Calculated properties

Crystal & Case & Functional & Remark & Shortest bond from adsorbate H to surface Ni [Å] \\
\hline
B2H6 on clean Ni(111) & coverage 1.20 per nm², intact & RPBE & at best metastable, as a reacted form is lower in r2SCAN+rVV10 & 1.58 \\